Simulation summary

MACE-MPA-0 (machine-learned potential) predicts that rhombohedral LaScAl2O6 in R32, #155 (remark: without LO-TO splitting) has a highest optical phonon frequency at Γ of 737 cm-1.